Computed values

Calculations on SrCu2O2 [I41/amd] (+1.5% uniaxial strain along [110]) with DFT (LDA) (remark: doubtful: the differences between the cells may be largely numerical noise or rounding) yield an electron effective mass of 1.18 m_e.

With PBEsol+DMFT, we obtain for the strontium manganese lead silicide Sr₂Mn₄PbSi₃ [Amm2, no. 38] a largest lasting moment of a d shell in the paramagnet of 2.247 μB and a largest instantaneous moment of a d shell of 2.813 μB.

With PET-OMat-S (machine-learned potential), we obtain for the Ba-Li-Pd compound BaLi₂Pd [Cmcm, no. 63] (remark: without LO-TO splitting) a highest zone-center phonon of 373 cm-1.

Calculations on MgVPO6 [Cm] with B3PW91 yield a theoretical smallest direct gap of 4.226 eV.